Computed values

triclinic TiTaH7As4O18 (P1, #1) by r²SCAN → ΔHf -1.57 eV/atom
hexagonal YIr3GaSi (P-6m2, #187) by a learned potential, which relaxed it where DFT didn't → volume after relaxation with a machine-learning potential only 16.38 Å³/atom, MLIP formation energy of the MLIP-relaxed structure -0.802 eV/atom, ML-potential energy above competing phases at the potential's own optimised structure 55 meV atom⁻¹
CuScTeS (P21/m), temperature: 300 by self-consistent phonons (a learned potential corrected by r2SCAN, on DFT's structure as the potential relaxed it when warm) → SCPH lowest static phonon frequency of the superlattice at 300 K with an interatomic potential corrected to the r2SCAN level 24 1/cm, lowest cell-doubling ω_static (SCPH, 300 K, r2SCAN-corrected MLP) 30 1/cm, static frequency of the lowest Γ-point optical phonon at 300 K from SCPH with an r2SCAN-corrected potential 70 1/cm, anharmonicity measure σ including zero-point motion at 300 K from SCPH with an r2SCAN-corrected potential 0.27, volume at 300 K from SCPH with an r2SCAN-corrected machine-learned potential 23.91 Å³/atom, vibrational free energy at 300 K from SCPH with an r2SCAN-corrected potential -23.6 meV atom⁻¹
orthorhombic K2AgAs (Cmcm, #63) by r2SCAN+rVV10 → calculated lowest direct bandgap 1.58 eV
hexagonal TmHg3 (P63/mmc, #194) by PBEsol, at 300 K with vibrations → PBEsol volume at 300 K including vibrational effects 22.37 Å³/atom
hexagonal NaSnP (P63mc, #186) by r²SCAN → atomic volume 25.6 Å³/atom
rhombohedral NiPo2Cl (R-3m, #166) by r²SCAN → net magnetization 0.00 μB/atom
TiMoNi6 (P-6m2) by GGA-PBEsol → net magnetization 0.00 μB/atom
trigonal In2AsSeBr (P3m1, #156) by r²SCAN → CBM effective mass 0.16 m_0
alpha-PbO2-type SnO2 (Pbcn) by r²SCAN → m*_DOS,e 0.21 m_0, electron effective mass in the lightest direction 0.21 m_0, m*e along the heaviest axis 0.22 m_0, vertical energy gap from the conduction band edge to the next band up 4.92 eV, density of states effective mass of holes mdh 9.69 m_0, hole effective mass in the lightest direction 3.20 m_0; vs experiment: SnO2 (P42/mnm): electron mass = 0.3 m_e (density-of-states)
rhombohedral Sr5Ga5Si3H2 (R3m, #160) by GGA-PBEsol → logarithmic average phonon frequency ω_log 9.7 meV, London magnetic penetration depth of the defect-free crystal 89 nm, coherence length ξ of the defect-free superconductor 190 nm, superconducting gap variation over the Fermi surface 138 %, product λ⟨ω²⟩ of EPC constant and mean square phonon frequency 221 meV²
tetragonal Mn2ZnAs2 (P42/nmc, #137) by r²SCAN → CBM effective mass 1.19 m_0
trigonal LuTaC (P3m1, #156) by r2SCAN+rVV10 → density 12.64 g cm⁻³, E_coh 7.33 eV/atom, DOS(EF) 0.542 per eV per atom
AuSb8 (P-1), wavelength: 633, thickness: 10 by r2SCAN, from the optical spectrum → plasma frequency ωp of the free electrons 4.85 eV
tetragonal Nb5Se4 (I4/m, #87) by r2SCAN+rVV10, from the optical spectrum → plasma frequency ωp of the free electrons 3.17 eV
rhombohedral Sr4O3(O2) (R-3m, #166) by r²SCAN → atomic volume 17.3 Å³/atom
monoclinic NaTe2O6 (P2, #3) by r²SCAN → density 4.85 g cm⁻³, E_hull (compound itself excluded from the hull) 43 meV atom⁻¹, E_coh 3.71 eV/atom
hexagonal Sc2(CN2)3 (scandium carbodiimide) (P63/mcm, #193) by r²SCAN → ΔHf -0.83 eV/atom
orthorhombic LiSrP (Pnma, #62), gap: HSE06, wavelength: 589, thickness: 500 by r2SCAN+rVV10 with independent particles and HSE06's gap, at long wavelengths → static refractive index in the independent-particle approximation 2.66, independent-particle birefringence Δn in the long-wavelength limit 0.040
rhombohedral RbZr3C2O2 (R-3m, #166) by GGA-PBEsol → net magnetization 0.00 μB/atom
tetragonal MgVFe4Si2 (P4/mmm, #123) by r²SCAN → density 6.70 g cm⁻³, E_hull (compound itself excluded from the hull) 137 meV atom⁻¹, E_coh 4.44 eV/atom, DOS(EF) 0.58 per eV per atom
tetragonal Sr3Cu2S2F4 (I4/mmm, #139) by optB86b-vdW → net magnetization 0.00 μB/atom
trigonal Ba2TiTaS6 (P-3m1, #164) by r2SCAN+rVV10 → density 5.02 g cm⁻³, E_hull (compound itself excluded from the hull) -28 meV atom⁻¹, E_coh 5.52 eV/atom, DOS(EF) 0.10 per eV per atom
rhombohedral Mg3SbAs (R-3, #148) by r2SCAN with independent particles and r2SCAN's gap, at long wavelengths → independent-particle birefringence Δn in the long-wavelength limit 0.007, static refractive index in the independent-particle approximation 3.10
hexagonal Sr4Pt4GeP3 (P-6m2, #187) by r²SCAN → net magnetization 0.00 μB/atom
hexagonal LuMn3B2 (P6/mmm, #191), double counting: fixed, kelvin: 600 by PBEsol+DMFT at 600 K with a fixed double counting → magnetic-ion share of the DMFT DOS at the gap edge where that share is smaller (0 if gapless or if a wide band sets the gap) 0.0 %
orthorhombic La2C2I (Pnma, #62) by r²SCAN → density 5.88 g cm⁻³, E_coh 5.78 eV/atom, DOS(EF) 0.34 per eV per atom
TiOsB (P-62m) by GGA-PBEsol → electrical resistivity of a square nanowire 8 nm wide at 300 K 41.9 uOhm cm
monoclinic NaHfF5 (C2/c, #15) by r²SCAN → static dielectric constant κ 9.2
hexagonal Ac3Al2S7 (P63, #173) by time-dependent r2SCAN → energy of the dominant peak in the electron energy-loss spectrum from time-dependent DFT 24.2 eV
tetragonal SrNi2P2 (I4/mmm, #139) by GGA-PBEsol → ratio of the largest to the smallest principal resistivity 1.77, smallest principal value of the phonon-limited resistivity tensor at 300 K 28.03 uOhm cm, electrical resistivity of a square nanowire 8 nm wide at 300 K 37.0 uOhm cm
SrZnSi2 (Cmcm) by anisotropic Eliashberg theory in PBEsol → Tc (aniso. Eliashberg) 1.2 K